Simulation summary

We ran MACE-MPA-0 (machine-learned potential) on InAlSb2 [R3m] (+1.5% biaxial strain in the (0001) plane) and found that its energy relative to the unstrained cell is 4.064 meV/atom and its mean in-plane stress, positive in tension is 1.290 GPa.